First-principles data

PBE gives ordered Sc0.5Ga0.5N in R-3m, #166 (-0.5% isotropic strain within the (10-10) plane) a relative change in the (10-10) interplanar spacing of 0.397 %. optB86b-vdW gives Rb2Sn2H5Br in P4/mmm (at 2 GPa) (remark: doubtful) an electronic density of states near the Fermi level (within about 0.2 eV) of 0.059 states/eV per atom. PBE gives Pb2ZrSnO6 in P4mm a mean atomic volume of 14.6 Å³ per atom. PBE+U predicts that Mg3B2MnO8 in Pmc21, #26 has a maximum spin magnetic moment on a single atom of 3.280 μ_B.